1. H-passivated Si(111) (one H per top-layer Si) after substitution of F for H at 2.6 nm⁻², recoil ejection of F from the surface, 1.15 nm² slab at 0 K, outermost F launched along the outward normal, 1 bond to substrate Si: r²SCAN (remark: this method missed its lab check on differences between elements' cohesive energies) frozen-atom removal energy (to take neutral F far away with every atom frozen) 5.81 eV